Computed values

* amorphous InGaZnO4 of low density (5.53 g/cm³), O atom (bonded to 1 In, 1 Ga and 2 Zn at 1.85 to 2.28 Å), defect-free, quenched sample 2: LAK on r²SCAN geometries (remark: such values missed their lab check; a learned potential made the glass) quadrupole coupling C_Q of ¹⁷O -3.73 MHz